First-principles data

[r2SCAN] V_O near the interface of orthorhombic Hf0.5Zr0.5O2 with its (100) face on amorphous SiO2, within a-SiO2, 5.7 Å beyond interface 1, first shell of 2 Si (remark: one site in one model; shallow levels aren't counted; includes a wider rearrangement of the stack): thermodynamically stable charge state at EF = E_VBM of orthorhombic Hf0.5Zr0.5O2 = 2 e, lowest-formation-energy charge state at the CBM of orthorhombic Hf0.5Zr0.5O2 = 0.00 e